Within r2SCAN, Au2Ge2BiSb [Pm] (-1% uniaxial strain along [001]) is found to have a density of states within about 0.2 eV of the Fermi level of 0.423 states/eV per atom. Ba3Y [P-6m2] was studied in LDA, where its density of states within about 0.2 eV of the Fermi level equals 1.504 states/eV per atom. Within PBEsol, rhombohedral HfNb₄ [No. 166] (at the lattice parameters of TiNb₄) is found to have a density of states within about 0.2 eV of the Fermi level of 1.361 states/eV per atom. Ti2SnN [P63/mmc] was studied in HSE06, where its density of states within about 0.2 eV of the Fermi level equals 0.501 states/eV per atom. Within WC, tetragonal HfZr₄Cu [No. 123] is found to have a density of states within about 0.2 eV of the Fermi level of 1.219 states/eV per atom. Within HSE06, ZrNb [P4/nmm] is found to have a density of states within about 0.2 eV of the Fermi level of 1.091 states/eV per atom and a mean Fermi velocity of 4.333 10⁵ m/s. cubic TiTaW₂ [No. 216] was studied in PBEsol, where its density of states within about 0.2 eV of the Fermi level equals 1.097 states/eV per atom, its mean Fermi velocity equals 5.356 10⁵ m/s, its shear modulus (Hill average) equals 82.69 GPa, its Young's modulus (Hill average) equals 222.2 GPa, its elastic constant C11 equals 352.0 GPa and its elastic constant C12 equals 179.4 GPa. tetragonal Pb₂CGe [No. 115] was studied in r²SCAN+SOC, where its density of states within about 0.2 eV of the Fermi level equals 0.196 states/eV per atom. Within LAK, MoN [P63/mmc] (+2.4% biaxial strain in the (10-10) plane) is found to have a density of states within about 0.2 eV of the Fermi level of 0.364 states/eV per atom. tetragonal BaMg₆Al₂ [No. 123] was studied in LDA (remark: doubtful), where its density of states within about 0.2 eV of the Fermi level equals 0.494 states/eV per atom. tetragonal Mn₃Pt₂ [No. 123] (-2% strain applied along the [100] axis) was studied in AM05 (remark: not the ground state; doubtful), where its density of states within about 0.2 eV of the Fermi level equals 0.920 states/eV per atom, its spin polarisation near the Fermi level equals 11.00 % and its largest spin moment on one atom equals 3.583 μB. tetragonal Ru₂CuNi [No. 99] (at the lattice parameters of Ru₂PtNi) was studied in r2SCAN, where its density of states within about 0.2 eV of the Fermi level equals 1.130 states/eV per atom, its mean Fermi velocity equals 3.399 10⁵ m/s, its Drude plasma energy (mean over directions) equals 5.795 eV, its Drude plasma energy (in the basal plane) equals 6.290 eV, its Drude plasma energy (along c) equals 4.648 eV and its resistivity times mean free path, ρλ (mean over directions) equals 6.424 10⁻¹⁶ Ω m². Within PBEsol, rhombohedral ordered In₀.₆Ga₀.₄Bi [No. 160] (at the lattice parameters of In₃Ga₂Sb₅) is found to have a density of states within about 0.2 eV of the Fermi level of 0.091 states/eV per atom. Within HSE06, tetragonal Ti₃Pd₅ [No. 123] is found to have a density of states within about 0.2 eV of the Fermi level of 0.413 states/eV per atom. rhombohedral Y₂IrNi₃ [No. 166] was studied in SOGGA11, where its density of states within about 0.2 eV of the Fermi level equals 1.002 states/eV per atom. Within PBEsol, monoclinic MnFe₂Ni₃ [No. 10] is found to have a density of states within about 0.2 eV of the Fermi level of 1.007 states/eV per atom, a spin polarisation near the Fermi level of 23.72 %, a shear modulus (Hill average) of 101.7 GPa, a Young's modulus (Hill average) of 255.7 GPa, a largest spin moment on one atom of 2.485 μB and a Poisson's ratio (Hill average) of 0.257. Within PBEsol, tetragonal Zr₄PdZn [No. 123] is found to have a density of states within about 0.2 eV of the Fermi level of 0.675 states/eV per atom, a shear modulus (Hill average) of 47.89 GPa, a Young's modulus (Hill average) of 126.8 GPa, an elastic constant C11 of 184.7 GPa, an elastic constant C12 of 84.60 GPa and an elastic constant C13 of 103.6 GPa. orthorhombic NbCu [No. 59] was studied in LDA, where its density of states within about 0.2 eV of the Fermi level equals 0.617 states/eV per atom and its mean Fermi velocity equals 3.711 10⁵ m/s. Within r2SCAN, tetragonal LaMnFeGe₂ [No. 119] (at the lattice parameters of LaMnFeSi₂) (remark: doubtful: a control may not isolate what it is meant to, or may not be quite as described) is found to have a density of states within about 0.2 eV of the Fermi level of 0.588 states/eV per atom, a spin polarisation near the Fermi level of -32.36 % and a largest spin moment on one atom of 3.476 μB. Within PBEsol, orthorhombic Ta₂FeCoCu₄ [No. 65] is found to have a density of states within about 0.2 eV of the Fermi level of 0.479 states/eV per atom, a shear modulus (Hill average) of 50.57 GPa, a Young's modulus (Hill average) of 140.8 GPa, a Poisson's ratio (Hill average) of 0.392, a longitudinal speed of sound in a polycrystal of 4.835 km/s and a transverse speed of sound in a polycrystal of 2.035 km/s. tetragonal Pt₄Zn₃Al [No. 139] was studied in HSE06, where its density of states within about 0.2 eV of the Fermi level equals 0.182 states/eV per atom, its shear modulus (Hill average) equals 81.96 GPa, its Young's modulus (Hill average) equals 215.2 GPa, its elastic constant C11 equals 288.5 GPa, its elastic constant C12 equals 158.0 GPa and its elastic constant C13 equals 142.7 GPa. ZnInGe [P4/nmm] was studied in PBEsol (remark: doubtful), where its density of states within about 0.2 eV of the Fermi level equals 0.339 states/eV per atom. Within r2SCAN, tetragonal BaCaMg [No. 107] (+1% equibiaxial strain in (110)) is found to have a density of states within about 0.2 eV of the Fermi level of 1.058 states/eV per atom, a mean Fermi velocity of 3.369 10⁵ m/s, an energy relative to the unstrained cell of 1.101 meV/atom and a mean in-plane stress, positive in tension of 0.380 GPa. AuBiOS [Cmme] was studied in r2SCAN, where its density of states within about 0.2 eV of the Fermi level equals 0.029 states/eV per atom.